Computed values

Crystal  Space group  System  Functional  Remark  CBM depth below vacuum [eV]
rhombohedral ordered Mg0.4Cd0.6S0.2Te0.8  R3m, rhombohedral  (11-20) surface plane, 8.9-Å-thick slab  DFT-HSE06  -  3.4
KAg2SbSe4  I-42m  (100) surface, 17.5 Å film  DFT-HSE06  -  4.1
hexagonal SrAs2O6  P63/mcm, hexagonal  (10-11) surface plane, 7.9-Å-thick slab  MS-PBEl  -  3.3
rhombohedral ZnCN2  R-3m, rhombohedral  (11-20) surface plane, 9.7-Å-thick slab  HSEsol  -  3.2
tetragonal Li2O  P42/mnm, tetragonal  (100) surface plane, 10.7-Å-thick slab  DFT-PBEsol  -  1.1
SrSiAs2  -  thin (110)-oriented layer, thickness t ≈ 10 Å (ordered-cell indices), Bi substitution at the outermost As sites  WC  -  3.3
trigonal Cs2PbCl6  P-3m1, trigonal  (10-10) surface plane, 6.3-Å-thick slab  DFT-HSE06  -  4.3
orthorhombic CaSn2S5  Pmmn, orthorhombic  freestanding sheet, layer count 1  rVV10  -  5.2
YInI6  -  neutral Vac_Y in a sheet, cell size N_atoms = 32  DFT-PBEsol  -  5.7
ilmenite NiTiO3  -  (11-20) surface plane, 7.5-Å-thick slab  DFT-r2SCAN  not the ground state  5.0
cubic Cs2RbScF6  Fm-3m, cubic  (110) surface plane, 13.2-Å-thick slab  DFT-PBEsol  -  1.4
orthorhombic RbNa2H3  Immm, orthorhombic  (010) surface plane, 9.5-Å-thick slab  N12-SX  -  1.0
BaNiO2  Cmcm  (100) surface, 14.1 Å film  DFT-HSE06  -  2.7
monoclinic Ca2Hf3O8  C2/m, monoclinic  (110) surface plane, 16.4-Å-thick slab  DFT-PBEsol  -  2.2
Pb2Ti3O8  C2/m  (110) surface, 10.6 Å film  LDA+U  -  3.0
monoclinic NaAlSe2  C2/c, monoclinic  (010) surface plane, 13.2-Å-thick slab  SCAN  -  2.8